{"compound": "H loss from cyclic CH2CH2CH2CHCH* to cyclic CH2CH2CHCHCH* and adsorbed H on Al-terminated Ni2Al3(10-11)", "method": "harmonic transition-state theory on r²SCAN+rVV10//rev-vdW-DF2", "remark": "the same calculation in rev-vdW-DF2 missed its lab check on barriers", "log10(k1/s⁻¹), forward step, T = 200 °C": 3.5, "log10(k1/s⁻¹), forward step, T = 300 °C": 5.2, "log10(k1/s⁻¹), forward step, T = 400 °C": 6.4, "log10 kb (s⁻¹ per site, unit coverages) at 300 °C": 4.2, "log₁₀ of the surface reaction probability per collision from the gas phase at 300 °C": 0.0}
{"compound": "HfO2/SiO2 on Si0.5Ge0.5(001) strained to Si", "system": "O atom (bonded to 2 Si at 1.65 to 1.66 Å with an angle of 139°; 2.6 Å from the defect's centre; 2.9 Å into the amorphous SiO2 from the Si0.5Ge0.5/SiO2 interface at the channel's upper face) at an O vacancy (charge 0; 2.3 Å into the amorphous SiO2 from the Si0.5Ge0.5/SiO2 interface at the channel's upper face) in a stack", "method": "r²SCAN ΔSCF on HSE06 geometries", "remark": "atoms' shifts narrowly missed their lab check; one small model of the interface; the alloy is an ordered stand-in", "O 1s binding energy shift with respect to the same atom without the defect [eV]": -0.39}